With DFT (r2SCAN), we obtain for scandium titanium oxide (Sc2TiO5) [Cmcm] a static k value of 21.4.

With r²SCAN+U, we obtain for Li2Co(CO3)2 [P21/c] a mean atomic volume of 9.7 Å^3/atom.

With a calculation of effective masses (r²SCAN on HSE06's structure, without spin-orbit coupling), we obtain for InAlP2 [P-4m2] a magnitude of the exchange splitting of the conduction band edge of 0.00 eV, a splitting between the lowest and next conduction bands at the conduction band minimum of 0.00 eV, a minimum splitting between the top two valence bands near the VBM of 0.00 eV, an effective hole mass m_h* along the direction of smallest mass of 0.44 m_e, a maximum eigenvalue of the hole effective-mass tensor of 0.56 m_e and an energy separation between the VBM and the opposite-spin valence band edge of 0.00 eV.

Calculations on YZr2Sn intermetallic [Fm-3m] with DFT (r2SCAN) yield a crystallographic density D_x of 6.90 g/cm³, an E_hull (compound itself excluded from the hull) of 425 meV atom⁻¹, an atomization energy per atom of 4.81 eV atom⁻¹ and a DOS(E_F) of 1.07 per eV per atom.

Calculations on cyclododecasulfur (sulphur) with BSE on r²SCAN yield a sulfur K-edge XANES linear dichroic signal of 0.45 Mb and a BSE core-exciton binding energy of the first S K-edge peak of 1.8 eV.

With Boltzmann equation in r²SCAN, with Zn's mass set to 24.3, we obtain for ordered Mg0.8Zn0.2Se [R3m] (temperature: 300, mass of: Zn, mass: 24.3) a share of κ_lat due to interband phonon tunnelling at room temperature (r2SCAN, Boltzmann equation, mass substitution on one element) of 0.91 %, a four-phonon scattering fraction for heat-carrying modes at room temperature from the Boltzmann transport equation with r2SCAN and an altered atomic mass for one element of 15.2 %, a phonon mean free path at 50% cumulative lattice thermal conductivity at room temperature (BTE, r2SCAN, one element's mass changed) of 69.1 nm, a lattice thermal conductivity along the a axis at room temperature from the Boltzmann transport equation in r2SCAN with the atomic mass of one element changed of 18.97 W/m-K, a b-direction κ_ph at room temperature from the Peierls–Boltzmann equation at the r²SCAN level, with one element assigned a different atomic mass of 18.97 W/m-K and a phonon thermal conductivity in the c direction at room temperature from the BTE with r2SCAN force constants and one element assigned a different mass of 15.87 W/m-K.

Calculations on orthorhombic AIS with Boltzmann equation in r²SCAN yield a proportion of κ_L due to wave-like phonon tunnelling at room temperature (Boltzmann equation, r2SCAN) of 11.51 %, an anisotropy factor κ_lat(max)/κ_lat(min) at room temperature from the BTE with the r2SCAN meta-GGA of 1.17, a minimum principal component of κ_ph(300 K) from the BTE at the r²SCAN level of 0.82 W/m-K, an average frequency-normalised phonon linewidth at room temperature (Boltzmann transport, r2SCAN) of 2.92 % and an average lattice thermal conductivity at room temperature (r2SCAN) of 0.879 W/m-K.

Calculations on orthorhombic zinc tin nitride [Pna2_1] with hybrid DFT (HSE06) yield a computed bandgap energy of 1.41 eV.

With DFT (r2SCAN), we obtain for the (12-32) surface of Ta2MnAl3 [R-3m] a specific surface energy of 2.29 J m-2.

With hybrid DFT (HSE06), we obtain for chalcopyrite BeSnAs2 an enthalpy of formation of -0.25 eV atom⁻¹.

With DFT (r2SCAN), we obtain for silinaite (NaLiSi2O5·2H2O) a net spin moment of 0.00 μB per atom.

Calculations on barium indium nitride (Ba3InN) [Imma] with rev-vdW-DF2 yield an enthalpy of formation of -0.47 eV atom⁻¹.

Calculations on tantalum telluride (Ta3Te2) [I4/mmm] with anisotropic Eliashberg theory in r²SCAN yield an anisotropic Eliashberg T_c (r2SCAN) of 1.6 K.

With DFT (r2SCAN), we obtain for Y2TeS2 [Immm] a net spin moment of 0.00 μB per atom.

With DFT (r2SCAN), we obtain for cubic double perovskite strontium iron molybdate an enthalpy of formation of -2.59 eV atom⁻¹.

With Boltzmann equation in r²SCAN, with O's mass set to 4, we obtain for Ba2SrTeO6 [R-3] (temperature: 300, mass of: O, mass: 4.0) a share of κ_lat due to interband phonon tunnelling at room temperature (r2SCAN, Boltzmann equation, mass substitution on one element) of 27.27 %, a four-phonon scattering fraction for heat-carrying modes at room temperature from the Boltzmann transport equation with r2SCAN and an altered atomic mass for one element of 37.0 %, a phonon mean free path at 50% cumulative lattice thermal conductivity at room temperature (BTE, r2SCAN, one element's mass changed) of 1.9 nm, a lattice thermal conductivity along the a axis at room temperature from the Boltzmann transport equation in r2SCAN with the atomic mass of one element changed of 1.19 W/m-K, a b-direction κ_ph at room temperature from the Peierls–Boltzmann equation at the r²SCAN level, with one element assigned a different atomic mass of 1.19 W/m-K and a phonon thermal conductivity in the c direction at room temperature from the BTE with r2SCAN force constants and one element assigned a different mass of 1.39 W/m-K.